Calculated properties

At the r²SCAN level, the (10-10) surface of Ir-Al compound IrAl<sub>3</sub> (#194) shows a surface energy per unit area of 1.27 J/m².
According to r²SCAN, the (210) surface of TiMoTc2 (Fm-3m) has a surface energy per unit area of 3.34 J/m².
At the r2SCAN+rVV10 level, the (001) GaSi<sub>2</sub>O<sub>6</sub> surface (#2) shows a surface energy per unit area of 0.12 J/m².
At the r²SCAN level, the (112) surface of Fe5Si2B (I4/mcm) shows a surface energy per unit area of 1.99 J/m².
According to r²SCAN, the (210) surface of CaYO(BO<sub>3</sub>) (#62) has a surface energy per unit area of 0.74 J/m².
According to r²SCAN, the (101) surface of scandium silicide Sc<sub>5</sub>Si<sub>6</sub> (#65) has a surface energy per unit area of 1.22 J/m².
At the r²SCAN level, the (110) surface of BiIrSe (P213) shows a surface energy per unit area of 1.16 J/m².
According to r²SCAN, the (111) Li<sub>4</sub>Ca<sub>3</sub>Si<sub>2</sub>N<sub>6</sub> surface (#12) has a surface energy per unit area of 1.16 J/m².
According to r²SCAN, the (111) surface of lithium strontium iron nitride LiSr<sub>2</sub>Fe<sub>2</sub>N<sub>3</sub> (#15) has a surface energy per unit area of 0.79 J/m².
According to r²SCAN, the (011) surface of Ca5Ge3O11 (P-1) has a surface energy per unit area of 0.85 J/m².
According to r²SCAN, the (312) surface of Zn4BeS5 (I-4) has a surface energy per unit area of 0.57 J/m².
At the r²SCAN level, the (100) surface of CaAgAs (Pnma) shows a surface energy per unit area of 0.92 J/m².